Simulation summary

The neutral point defect V_{Ge} (site 2 of 5) in Ge5Si11 in #8 (32-atom cell) was studied in PBEsol, where its calculated energy gap between occupied and unoccupied states equals 0.000 eV.

Within MS-PBEl, a neutral In vacancy in Sr5Ag2In in Fmmm (32-atom cell) is found to have a mean density of states in a window of roughly ±0.4 eV centred on E_F of 0.783 states/eV per atom.

The (100) surface plane of PtPd3Ag2 in #11 (7.9 Å film) was studied in r2SCAN+SOC (remark: doubtful: it includes the strain energy of another functional's geometry), where its surface energy σ equals 1.6 J/m^2.

The (101) surface plane of TaIr4Al5 in #123 (8.7 Å film) was studied in SCAN+rVV10, where its work function Φ equals 4.3 eV.

The neutral point defect Ir_{i} in YIr6Ge3Si in #187 (33-atom cell) was studied in r2SCAN, where its mean density of states in a window of roughly ±0.4 eV centred on E_F equals 0.354 states/eV per atom.

Within vdW-DF2, a (100) slab of BaMnFeP2 (about 8 Å thick, with V for the outermost Mn) is found to have a mean density of states in a window of roughly ±0.2 eV centred on E_F of 0.665 states/eV per atom, a spin polarisation near the Fermi level of -22.28 % and a largest on-site spin moment of 1.947 Bohr magnetons.

The point defect Sn_{In} in Zr2InC in #166 (1 in 7) was studied in r2SCAN, where its substitution energy E_sub equals -0.3 eV.

Bi substituting for Sn in SnTiO3 in P-1 (1 in 6) was studied in PBEsol (remark: doubtful: it relaxed to a cell whose proportions differ from the given one's by over 8%), where its net spin magnetic moment per cell equals 0.998 Bohr magnetons and its largest on-site spin moment equals 0.169 Bohr magnetons.

The point defect P_{Se} (next to 2 Pb and 4 Sn) in PbSnSe2 in #2 (1 in 12) was studied in WC (remark: doubtful: it includes the strain energy of another functional's geometry), where its substitution energy E_sub equals 1.3 eV.

VMo3 in Immm was studied in PET-MAD-S 1.6 (machine-learned potential) (remark: without LO-TO splitting), where its highest-frequency Γ mode without LO–TO splitting equals 250 cm^-1.

The (11-20) surface plane of Fe3Ga2 in #166 (4.0 Å film) was studied in vdW-DF-cx, where its net magnetic moment μ equals 1.4 μ_B/atom.

Co4Al in #12 was studied in vdW-DF, where its mean density of states in a window of roughly ±0.4 eV centred on E_F equals 1.086 states/eV per atom, its spin polarisation near the Fermi level equals -50.18 % and its largest on-site spin moment equals 1.581 Bohr magnetons.